Ni3Si (trinickel silicide) (Pm-3m), Ga diffusing by the vacancy mechanism, substitutional on the Ni site, paired with V_Ni
functional: optB86b-vdW on r2SCAN geometries
remark: not checked against measurements; an upper bound; activation energies built on it missed their lab check
migration barrier in all three dimensions: 0.96 eV
energy of the highest solute–vacancy exchange transition state above the lowest-energy solute–vacancy pair: 0.64 eV

PtAl2 (Fm-3m), Co migration by the vacancy mechanism, on Al's site, paired with a vacancy of Al
functional: RPBE on r2SCAN geometries
remark: not checked against measurements; activation energies built on it missed their lab check
Em along [1-10]: 1.16 eV
Em (3D), upper bound: 1.16 eV
energy of the highest solute–vacancy exchange transition state above the lowest-energy solute–vacancy pair: 1.16 eV

W adatom on Ag(2 ML)/W(110), pseudomorphic
functional: transition-state theory on PBEsol with r2SCAN+rVV10's prefactor
remark: not checked against measurements; the adatom is metastable, as it's lower once it enters or rearranges the surface; the added element's arrangement is assumed; the prefactor is assumed, and may be tenfold off
Γex per path for adatom exchange with a surface atom at 25 °C: 0.25 s⁻¹
Γex per path for adatom exchange with a surface atom at 100 °C: 97 s⁻¹
Γex per path for adatom exchange with a surface atom at 250 °C: 87000 s⁻¹
Γex per path for adatom exchange with a surface atom at 400 °C: 3.7e+06 s⁻¹

diamond (carbon), N on a lattice site adjacent to Al on a lattice site, charge -1, spin 1/2, about Cs symmetry, nucleus: C with 4 C at 1.52 to 1.56 Å, 4.17 Å from the atom with the most spin, mean of 2 alike
functional: HSE06
¹³C hyperfine tensor eigenvalue with the smallest absolute value: 12.1 MHz
¹³C hyperfine principal value A2 (intermediate in magnitude): 12.3 MHz
largest-magnitude principal value of the ¹³C hyperfine tensor: 15.0 MHz
core-polarization correction to the ¹³C Fermi-contact hyperfine coupling: -0.36 MHz

the reaction Co(tmeda)Cl2(g) + 3 SiH2I2(g) → CoSi2(s) + tmeda(g) + SiCl2(g) + 3 H2(g) + 3 I2(g), tmeda: tetramethylethylenediamine
functional: ωB97M-V with measured sublimation enthalpies and rev-vdW-DF2's formation energy of the solid
remark: this method missed its lab check
change in enthalpy on reaction, ΔH, at 298 K: 3.86 eV

antimonselite (antimony selenide), Si dopant on a Se site, at the 4c position, 3 × Sb at ⟨d⟩ = 2.87 Å
functional: HSE06
transition level ε(2+/4+) measured from the VBM: 0.59 eV
transition level ε(2+/4+) measured down from the CBM: 0.85 eV
transition level ε(0/2+) measured from the VBM: 0.76 eV
transition level ε(0/2+) measured down from the CBM: 0.68 eV
transition level ε(2-/0) measured from the VBM: 1.03 eV
transition level ε(2-/0) measured down from the CBM: 0.41 eV

alpha-alumina, native O interstitial adjacent to a Si dopant on an Al site, charge -1, C1 symmetry, local vibrational mode: the highest of 2
functional: r²SCAN
fractional contribution to the kinetic energy of the mode from one oxygen atom located 1.70 Å from the defect silicon: 0.46
mode kinetic energy fraction on the defect O: 0.22
mode kinetic energy fraction on the defect Si: 0.09
fraction of the mode's kinetic energy on one O atom 2.16 Å from the defect O atom: 0.09
fraction of the mode's kinetic energy on a nearby O atom: 0.06
angle of the mode eigenvector to the crystallographic c axis at the defect's oxygen atom: 36 deg

a-InGaO (In:Ga = 1:2), In atom (bonded to 6 O; to 5 O without the defect; 3.29 Å from the defect) at interstitial H (charge -1; as a hydroxyl; nearest metals Ga at 2.3 Å, Ga at 2.4 Å, Ga at 2.6 Å, Ga at 3.0 Å and In at 3.3 Å)
functional: r²SCAN
remark: such values missed their lab check, which had only other elements; a learned potential made the glass; metals trap two of the electrons, and in HSE06 such forms are almost never as stable as charge +1
¹¹⁵In quadrupolar coupling constant C_Q: -213 MHz
asymmetry parameter of the nuclear quadrupole interaction: 0.42

wurtzite gallium nitride (P6_3mc), Ca dopant on a Ga site adjacent to a Ca dopant on a Ga site, charge -1, spin 1/2, about Cs symmetry, nucleus: Ga with 4 N at 1.94 to 1.95 Å, 4.49 Å from the atom with the most spin, mean of 2 alike
functional: r2SCAN on HSE06 geometries
remark: the isotropic part lacks core polarization; in a test radical the isotropic part was over 25% off the all-electron value
⁶⁹Ga isotropic hyperfine coupling: -4.40 MHz
b(⁶⁹Ga) (axial hf term, A∥ = a + 2b): 0.27 MHz

monoclinic zirconia, interstitial H atom adjacent to an Y dopant on a Zr site, charge -1, spin 1/2, about C1 symmetry, nucleus: O with 4 Zr at 2.15 to 2.29 Å, 2.15 Å from the atom with the most spin
functional: r2SCAN on HSE06 geometries
remark: this charge is never the stable one; in a test radical the isotropic part was over 25% off the all-electron value
¹⁷O isotropic hyperfine coupling constant: -3.57 MHz
¹⁷O anisotropic hfi parameter (A∥ − a)/2: -6.11 MHz

NbC (Fm-3m), Sb migration by the vacancy mechanism, on C's site, paired with a vacancy of C
functional: PBEsol on r2SCAN geometries
remark: not checked against measurements; the ideal crystal is unstable in this method; activation energies built on it missed their lab check
migration barrier in all three dimensions: 3.15 eV
energy of the highest solute–vacancy exchange transition state above the lowest-energy solute–vacancy pair: 2.96 eV

TiN(111), with a full layer of O in the places of the next N, and H on one O in three, N atom (in C12H35HfN4; bonded to 2 C and Hf) of reacted Hf(NEtMe)4 (turned into C12H35HfN4 (with H3 from the slab, on O)), coverage 0.62 per nm²
functional: RPBE ΔSCF on r2SCAN+rVV10 geometries
remark: not checked against measurements; an idealized termination; other products may be lower; the hole is probably overscreened in this small cell; a charge-transfer final state, so the main line may lie higher
core-level N 1s binding-energy shift (relative to N bonded to 2 C and Hf in gaseous Hf(NEtMe)4, after adding the adsorbate-free surface's work function): 0.12 eV

Si0.5Ge0.5(100)-(2×1), with one Cl on each dimer atom, etch step (*Ge)GeCl3 + *Si-Cl → *Ge-*Si + GeCl4(g), where the two that stay were already bonded before the step (GeCl4 leaving, with a neighbour's Cl; once the site has reacted with 2 HCl), at the Ge that starts bonded to Cl at 2.15, Cl at 2.15, Cl at 2.16 and Ge at 2.49 Å, whose 2.49 Å bond breaks, 1.22 nm² cell
functional: r2SCAN+rVV10
remark: includes the strain of a crowded layer; one random arrangement of the alloy
ΔE_ZPE‡: -0.05 eV

[In(C3H4N2)2(H2O)4]3+ = [In(C3H4N2)2(OH)(H2O)3]2+ + H+ (aqueous), ligand, in any protonation state: pyrazole
functional: ωB97M-V/SMD//B3LYP-D4 with no outer waters and a literature proton hydration energy
remark: this method missed its lab check; the method's mean absolute error on like measurements is 4.1 log units
pK_a at 25 °C: -1.2
ΔG°_rxn(25 °C): -6.8 kJ/mol

the reaction Si2H6* → 2 SiH3* on Si-terminated NbSi2(10-12) precovered with 6.5 Br per nm², 1.53 nm² cell
functional: harmonic transition-state theory on rev-vdW-DF2
remark: this method missed its lab check on clean surfaces' barriers; the surface itself rearranges; an adsorbed state may be short-lived; the layer rearranges into a higher form than its reference, and a lower one may exist; only an estimate, as no saddle converged
lg(k_fwd/s⁻¹) at 200 °C: -6.0
lg(k_fwd/s⁻¹) at 300 °C: -3.2
lg(k_fwd/s⁻¹) at 400 °C: -1.2

amorphous In-Ga-Zn-O (In:Ga:Zn = 3:2:1), Ga atom (bonded to 4 O; 3.15 Å from the defect) at interstitial H (charge -1; as H on metal; nearest metals Zn at 1.8 Å, In at 1.9 Å, Ga at 2.6 Å, Ga at 3.0 Å and In at 3.0 Å)
functional: HSE06 on r2SCAN geometries
remark: such values missed their lab check; a learned potential made the glass; usually not the lowest form at this charge
⁷¹Ga quadrupolar coupling constant C_Q: -12.3 MHz

the reaction Al(N(CH3)2)F2* → AlF2* + N(CH3)2* on Al/Ru-terminated RuAl(110)
functional: rev-vdW-DF2
Al–N distance in the transition state, breaking bond: 2.21 Å
ν_imag of the transition state (magnitude, slab frozen): 44 cm^-1
Bader charge on the adsorbate in the transition state (net): -0.15 e
ZPE difference between transition state and initial state: -0.04 eV

a-InGaO (In:Ga = 3:1), In atom (bonded to 5 O; 2.82 Å from the defect) at interstitial H (charge -1; as H on metal; nearest metals In at 1.8 Å, In at 2.1 Å, In at 2.3 Å, In at 2.8 Å and In at 3.5 Å)
functional: LAK on r2SCAN geometries
remark: such values missed their lab check, which had only other elements; a learned potential made the glass; usually not the lowest form at this charge
¹¹⁵In quadrupolar coupling constant C_Q: -162 MHz

a-Si3N4 carrying 4.3 F and 4.3 NH per square nanometre, Zr atom (bonded to 4 Cl, and to N of the surface) of intact adsorbed ZrCl4, adsorbed at an areal density of 0.86/nm²
functional: PBEsol ΔSCF on r2SCAN+rVV10 geometries
remark: not checked against measurements; one small patch, and a learned potential made the glass; the surface is metastable, as it has a lower form; less sure for a transition metal in a compound
ΔEB(Zr 3d5/2) relative to Zr bound to 4 Cl in ZrCl4(g): -1.94 eV

hexagonal La2O3 (P-3m1), Al on La's site next to Y on La's site, charge +1, spin 1/2, about C1 symmetry, nucleus: O with 1 Y at 2.30 Å, 3 La at 2.41 to 2.50 Å and 1 O at 2.47 Å, 2.47 Å from the atom with the most spin
functional: r2SCAN on HSE06 geometries
remark: a lower, rearranged state exists
nuclear quadrupole coupling constant of ¹⁷O: -3.92 MHz
site spin magnetisation (Voronoi-cell integration): 0.233 electrons

dissociation of adsorbed CH2C(CH)N into adsorbed CH2CN and CH on Al/Cu-terminated η2-CuAl(001) (axis setting b < c < a)
functional: optB88-vdW//rev-vdW-DF2
remark: not checked against measurements; the surface itself rearranges
reaction energy with each species adsorbed separately: -0.08 eV

gaseous Sc(CH3O)3
functional: ωB97X-D3(BJ)
dipole moment: 0.02 D

amorphous In-Ga-Zn-O (In:Ga:Zn = 2:3:1), O atom (bonded to 2 In and 1 Ga; 2.82 Å from the defect) at interstitial H (charge +1; as a hydroxyl; nearest metals Ga at 2.3 Å, In at 2.6 Å, In at 2.7 Å, In at 2.9 Å and In at 2.9 Å)
functional: LAK on r2SCAN geometries
remark: such values missed their lab check; a learned potential made the glass
¹⁷O C_Q: 5.04 MHz

the gas-phase dissociation AlMe(NMe2)2 → AlMe(NMe2) + NMe2
functional: CCSD(T)//ωB97X-D3(BJ)
remark: not checked against measurements
dissociation energy at 0 K: 3.98 eV

isolated system of one neutral lanthanum atom and one neutral rhenium atom, head-on impact, CM-frame energies, lowest electronic state obtained
functional: scalar-relativistic MP2
remark: not checked against measurements; lacks spin-orbit coupling, which matters here
internuclear separation at closest approach for E = 100 eV: 1.234 Å

AlN(10-10) passivated with one OH group on every outermost Al and one H atom on every outermost N, band of the N-H stretch of weakly hydrogen-bonded NH bonded to three Al (2 modes per cell) at the reacting site before the step O-H* + MoO2Cl2 → O-MoO2Cl* + HCl, slab model with a cell area of 0.9 nm²
functional: GGA-PBEsol
average length of the stretching bonds: 1.041 Å

InGaZnO4 in the amorphous state, O atom (bonded to 2 In and 2 Zn; 3.64 Å from the defect) at an O vacancy (charge +2; the missing O was bonded to 3 In; nearest metals In at 2.1 Å, In at 2.2 Å, In at 2.4 Å, Ga at 3.2 Å and In at 3.3 Å)
functional: LAK on r2SCAN geometries
remark: such values missed their lab check; a learned potential made the glass
¹⁷O C_Q: -2.00 MHz

aminated monoclinic HfO2(001), with 3.8 bridging NH2 and 3.8 bridging OH per nm², F atom (bonded to Si; one of 2 alike) of intact adsorbed SiF4, coverage 0.95 per nm²
functional: PBEsol ΔSCF on r2SCAN+rVV10 geometries
remark: not checked against measurements; the surface is metastable, as it has a lower form
F 1s binding energy shift relative to F bonded to Si in gas-phase SiF4: -4.63 eV

exchange reaction WHF5(g) + BH3(g) → WH2F4(g) + BH2F(g)
functional: transition-state theory with Eckart tunneling on ωB97M-V//ωB97X-D3(BJ) (ωB97X-V for some structures)
remark: not checked against measurements; overstated, as the saddle lies below the reactants
log10 per-collision reaction probability (HPL, 100 °C): 0.0
log10 per-collision reaction probability (HPL, 200 °C): -0.1
log10 per-collision reaction probability (HPL, 300 °C): -0.4
log10 per-collision reaction probability (HPL, 400 °C): -0.9

free-standing HfO2 slab (parent phase: monoclinic P21/c, orientation: (001), cation layers: 6), 2×1 cell, bare, 2 Dy_Hf + 1 V_O per 53 Å² cell, dopants in the second cation layer
functional: r2SCAN+rVV10
remark: this method missed its lab check; includes a lasting rearrangement of the host
E_seg of Dy from mid-film, negative = favorable: -0.344 eV per Dy

4H-SiC (P63mc), vanadium (V, which isn't a vacancy) on Si's site next to interstitial C, 4H polytype, charge +3, on the Si site with 4 C at 1.88 to 1.89 Å, atom: Si with 4 C at 1.83 to 2.31 Å and 1 V at 2.55 Å, 2.6 Å from the defect
functional: HSE06 ΔSCF on r2SCAN geometries
remark: such values missed their lab check; the frozen core may make Si's shifts 10 to 20% too large
Si 2p binding energy shift with respect to the corresponding site in the pristine bulk: 2.04 eV
Si 2p core-level binding energy shift relative to the average over Si sites in the perfect crystal: 2.06 eV

the reaction SiH3CH3* → CH3* + SiH3* on Si-terminated C54-TiSi2(111) precovered with 1.7 C6H6 per nm², 1.82 nm² cell
functional: optB88-vdW//rev-vdW-DF2
remark: the same calculation in rev-vdW-DF2 missed its lab check on clean surfaces' barriers; it binds differently on the clean surface; the clean surface's cell may differ in width
ΔEa,app (covered − clean), with gas-phase reference states: -0.09 eV